r²SCAN gives a substitutional Cl impurity at the Te site in Li2BaSiTe4 (I-42m, #121) (1-in-16 replacement) a theoretical width of the largest electronic gap close to EF of 0.767 eV and a theoretical energy of the lowest unoccupied state relative to the highest occupied state of 0.000 eV.
HSE06 predicts that neutral Mo on the Se site (next to 3 Mo) in WMo3S4Se4 (Pmm2, #25) (24-atom simulation cell) has a theoretical width of the largest electronic gap close to EF of 0.970 eV, a theoretical energy of the lowest unoccupied state relative to the highest occupied state of 0.970 eV, a net spin magnetic moment per cell of 2 μB and a largest on-site spin moment of 2.118 μB.
M06-SX predicts that As substituting for P in AgZnPS4 (I-4) (1 in 5) has a theoretical width of the largest electronic gap close to EF of 3.228 eV and a theoretical energy of the lowest unoccupied state relative to the highest occupied state of 3.228 eV. In the lab, undoped AgZnPS4 (phase not stated) shows a band gap of 2.76 eV.
HSEsol predicts that a neutral Mg vacancy (site 1 of 3) in Mg3CdZn3O7 (Cm) (28-atom cell) (remark: doubtful) has a theoretical width of the largest electronic gap close to EF of 0.884 eV.
PBEsol gives a neutral vacancy on the Pb sublattice (site 3 of 4) in Pb4SnZnTe6 (P1, #1) (36-atom simulation cell) a theoretical width of the largest electronic gap close to EF of 0.574 eV and a theoretical energy of the lowest unoccupied state relative to the highest occupied state of 0.000 eV.
r²SCAN gives a neutral vacancy on the N sublattice (3-fold site) in LaZn3N3 (P6_3/mmc, #194) (42-atom simulation cell) a theoretical width of the largest electronic gap close to EF of 0.545 eV and a theoretical energy of the lowest unoccupied state relative to the highest occupied state of 0.154 eV.
HSE06 gives HfVF6 (Fm-3m, #225) a theoretical width of the largest electronic gap close to EF of 3.903 eV, a theoretical energy of the lowest unoccupied state relative to the highest occupied state of 3.903 eV and a largest on-site spin moment of 2.455 μB.
DD-RSH-CAM gives a substitutional P impurity at the As site (next to 2 Al and 2 B) in Al2BAs3 (Imm2, #44) (1-in-27 replacement) a theoretical width of the largest electronic gap close to EF of 1.404 eV and a theoretical energy of the lowest unoccupied state relative to the highest occupied state of 1.404 eV.